Simulation summary

Calculations on chromium arsenide (Cr5As) (space group C2/m) with r2SCAN yield an orbital-resolved DOS at E_F for Cr 3d (eV⁻¹ per Cr atom) of 0.27, an orbital-resolved DOS at E_F for As 4s (eV⁻¹ per As atom) of 0.043 and an orbital-resolved DOS at E_F for As 4p (eV⁻¹ per As atom) of 0.17.
Calculations on the Pd-Ag-Zn compound PdAg2Zn5 (space group I4/mmm) with r2SCAN yield an orbital-resolved DOS at E_F for Pd 4d (eV⁻¹ per Pd atom) of 0.18, an orbital-resolved DOS at E_F for Ag 4d (eV⁻¹ per Ag atom) of 0.036 and an orbital-resolved DOS at E_F for Zn 3d (eV⁻¹ per Zn atom) of 0.005.
With r2SCAN, we obtain for Sr6Pt2In (space group Immm) an orbital-resolved DOS at E_F for Sr 4d (eV⁻¹ per Sr atom) of 0.52, an orbital-resolved DOS at E_F for Pt 5d (eV⁻¹ per Pt atom) of 0.11, an orbital-resolved DOS at E_F for In 5s (eV⁻¹ per In atom) of 0.020 and an orbital-resolved DOS at E_F for In 5p (eV⁻¹ per In atom) of 0.82.
Calculations on the Y-Zn-Al compound Y3ZnAl2 (space group P4/mmm) with r2SCAN yield an orbital-resolved DOS at E_F for Y 4d (eV⁻¹ per Y atom) of 0.68, an orbital-resolved DOS at E_F for Zn 3d (eV⁻¹ per Zn atom) of 0.016 and an orbital-resolved DOS at E_F for Al 3p (eV⁻¹ per Al atom) of 0.17.
Calculations on MgZn14Ga (space group Amm2) with r2SCAN yield an orbital-resolved DOS at E_F for Zn 3d (eV⁻¹ per Zn atom) of 0.006, an orbital-resolved DOS at E_F for Ga 4s (eV⁻¹ per Ga atom) of 0.10 and an orbital-resolved DOS at E_F for Ga 4p (eV⁻¹ per Ga atom) of 0.34.
Calculations on terbium rhodium germanide (TbRh2Ge2) (space group I4/mmm) with r2SCAN yield an orbital-resolved DOS at E_F for Tb 5d (eV⁻¹ per Tb atom) of 0.73, an orbital-resolved DOS at E_F for Rh 4d (eV⁻¹ per Rh atom) of 0.50, an orbital-resolved DOS at E_F for Ge 4s (eV⁻¹ per Ge atom) of 0.024 and an orbital-resolved DOS at E_F for Ge 4p (eV⁻¹ per Ge atom) of 0.26.
Calculations on NbNi6Ga (space group P-6m2) with r2SCAN yield an orbital-resolved DOS at E_F for Nb 4d (eV⁻¹ per Nb atom) of 0.63, an orbital-resolved DOS at E_F for Ni 3d (eV⁻¹ per Ni atom) of 0.37, an orbital-resolved DOS at E_F for Ga 4s (eV⁻¹ per Ga atom) of 0.016 and an orbital-resolved DOS at E_F for Ga 4p (eV⁻¹ per Ga atom) of 0.23.
Calculations on Zr3PdPt2Al3 (space group P-62m) with r2SCAN yield an orbital-resolved DOS at E_F for Zr 4d (eV⁻¹ per Zr atom) of 0.41, an orbital-resolved DOS at E_F for Pd 4d (eV⁻¹ per Pd atom) of 0.064, an orbital-resolved DOS at E_F for Pt 5d (eV⁻¹ per Pt atom) of 0.14 and an orbital-resolved DOS at E_F for Al 3p (eV⁻¹ per Al atom) of 0.12.
Calculations on the Nb-Mo-Co compound NbMoCo6 (space group P-6m2) with r2SCAN yield an orbital-resolved DOS at E_F for Nb 4d (eV⁻¹ per Nb atom) of 0.12, an orbital-resolved DOS at E_F for Mo 4d (eV⁻¹ per Mo atom) of 0.26 and an orbital-resolved DOS at E_F for Co 3d (eV⁻¹ per Co atom) of 0.38.
Calculations on Cr32N3 (space group P2/m) with r2SCAN yield an orbital-resolved DOS at E_F for Cr 3d (eV⁻¹ per Cr atom) of 0.36 and an orbital-resolved DOS at E_F for N 2p (eV⁻¹ per N atom) of 0.072.
With r2SCAN, we obtain for the Sr-Ca-Au compound Sr2CaAu6 (space group P6/mmm) an orbital-resolved DOS at E_F for Sr 4d (eV⁻¹ per Sr atom) of 0.34, an orbital-resolved DOS at E_F for Ca 3d (eV⁻¹ per Ca atom) of 0.24 and an orbital-resolved DOS at E_F for Au 5d (eV⁻¹ per Au atom) of 0.050.
With r2SCAN, we obtain for chromium ruthenium nitride (Cr2RuN) (space group R3m) an orbital-resolved DOS at E_F for Cr 3d (eV⁻¹ per Cr atom) of 0.74, an orbital-resolved DOS at E_F for Ru 4d (eV⁻¹ per Ru atom) of 0.71 and an orbital-resolved DOS at E_F for N 2p (eV⁻¹ per N atom) of 0.13.
Calculations on the Nb-Cu-Sn compound Nb12CuSn3 (space group Pmmm) with r2SCAN yield an orbital-resolved DOS at E_F for Nb 4d (eV⁻¹ per Nb atom) of 1.38, an orbital-resolved DOS at E_F for Cu 3d (eV⁻¹ per Cu atom) of 0.34, an orbital-resolved DOS at E_F for Sn 5s (eV⁻¹ per Sn atom) of 0.026 and an orbital-resolved DOS at E_F for Sn 5p (eV⁻¹ per Sn atom) of 0.31.
Calculations on nickel rhodium phosphide (NiRhP) (space group P-62m) with r2SCAN yield an orbital-resolved DOS at E_F for Ni 3d (eV⁻¹ per Ni atom) of 0.30, an orbital-resolved DOS at E_F for Rh 4d (eV⁻¹ per Rh atom) of 0.61 and an orbital-resolved DOS at E_F for P 3p (eV⁻¹ per P atom) of 0.23.
Calculations on the U-Ru-Ga compound U2RuGa8 (space group P4/mmm) with r2SCAN yield an orbital-resolved DOS at E_F for U 6d (eV⁻¹ per U atom) of 0.29, an orbital-resolved DOS at E_F for U 5f (eV⁻¹ per U atom) of 0.77, an orbital-resolved DOS at E_F for Ru 4d (eV⁻¹ per Ru atom) of 0.40, an orbital-resolved DOS at E_F for Ga 4s (eV⁻¹ per Ga atom) of 0.018 and an orbital-resolved DOS at E_F for Ga 4p (eV⁻¹ per Ga atom) of 0.14.
With r2SCAN, we obtain for ZnInSn (space group P-1) an orbital-resolved DOS at E_F for Zn 3d (eV⁻¹ per Zn atom) of 0.009, an orbital-resolved DOS at E_F for In 5s (eV⁻¹ per In atom) of 0.094, an orbital-resolved DOS at E_F for In 5p (eV⁻¹ per In atom) of 0.36, an orbital-resolved DOS at E_F for Sn 5s (eV⁻¹ per Sn atom) of 0.072 and an orbital-resolved DOS at E_F for Sn 5p (eV⁻¹ per Sn atom) of 0.38.
Calculations on the La-Pd-Bi compound LaPdBi (space group P6_3mc) with r2SCAN+rVV10 yield an orbital-resolved DOS at E_F for La 5d (eV⁻¹ per La atom) of 0.14, an orbital-resolved DOS at E_F for La 4f (eV⁻¹ per La atom) of 0.014, an orbital-resolved DOS at E_F for Pd 4d (eV⁻¹ per Pd atom) of 0.024, an orbital-resolved DOS at E_F for Bi 6s (eV⁻¹ per Bi atom) of 0.001 and an orbital-resolved DOS at E_F for Bi 6p (eV⁻¹ per Bi atom) of 0.030.
With r2SCAN, we obtain for titanium zinc antimonide (Ti6ZnSb) (space group P-6m2) an orbital-resolved DOS at E_F for Ti 3d (eV⁻¹ per Ti atom) of 0.84, an orbital-resolved DOS at E_F for Zn 3d (eV⁻¹ per Zn atom) of 0.012, an orbital-resolved DOS at E_F for Sb 5s (eV⁻¹ per Sb atom) of 0.012 and an orbital-resolved DOS at E_F for Sb 5p (eV⁻¹ per Sb atom) of 0.13.
Calculations on SrPtIn (space group P-62m) with r2SCAN yield an orbital-resolved DOS at E_F for Sr 4d (eV⁻¹ per Sr atom) of 0.41, an orbital-resolved DOS at E_F for Pt 5d (eV⁻¹ per Pt atom) of 0.23, an orbital-resolved DOS at E_F for In 5s (eV⁻¹ per In atom) of 0.058 and an orbital-resolved DOS at E_F for In 5p (eV⁻¹ per In atom) of 0.70.
Calculations on the Ba-Ca-Rh compound BaCa4Rh2 (space group Ima2) with r2SCAN yield an orbital-resolved DOS at E_F for Ba 5d (eV⁻¹ per Ba atom) of 0.81, an orbital-resolved DOS at E_F for Ca 3d (eV⁻¹ per Ca atom) of 0.36 and an orbital-resolved DOS at E_F for Rh 4d (eV⁻¹ per Rh atom) of 0.21.
Calculations on Mg2AuBi (space group P4/mmm) with r2SCAN yield an orbital-resolved DOS at E_F for Au 5d (eV⁻¹ per Au atom) of 0.038, an orbital-resolved DOS at E_F for Bi 6s (eV⁻¹ per Bi atom) of 0.023 and an orbital-resolved DOS at E_F for Bi 6p (eV⁻¹ per Bi atom) of 0.45.
Calculations on La3Cu2In7 (space group R-3m) with r2SCAN yield an orbital-resolved DOS at E_F for La 5d (eV⁻¹ per La atom) of 0.99, an orbital-resolved DOS at E_F for La 4f (eV⁻¹ per La atom) of 0.072, an orbital-resolved DOS at E_F for Cu 3d (eV⁻¹ per Cu atom) of 0.056, an orbital-resolved DOS at E_F for In 5s (eV⁻¹ per In atom) of 0.031 and an orbital-resolved DOS at E_F for In 5p (eV⁻¹ per In atom) of 0.24.
With r2SCAN, we obtain for the La-Pt-Ga compound La2Pt5Ga4 (space group Fmmm) an orbital-resolved DOS at E_F for La 5d (eV⁻¹ per La atom) of 0.67, an orbital-resolved DOS at E_F for La 4f (eV⁻¹ per La atom) of 0.10, an orbital-resolved DOS at E_F for Pt 5d (eV⁻¹ per Pt atom) of 0.21, an orbital-resolved DOS at E_F for Ga 4s (eV⁻¹ per Ga atom) of 0.041 and an orbital-resolved DOS at E_F for Ga 4p (eV⁻¹ per Ga atom) of 0.36.
Calculations on the Ca-La-Mg compound Ca4LaMg5 (space group P4/mmm) with r2SCAN yield an orbital-resolved DOS at E_F for Ca 3d (eV⁻¹ per Ca atom) of 0.79, an orbital-resolved DOS at E_F for La 5d (eV⁻¹ per La atom) of 1.42 and an orbital-resolved DOS at E_F for La 4f (eV⁻¹ per La atom) of 0.12.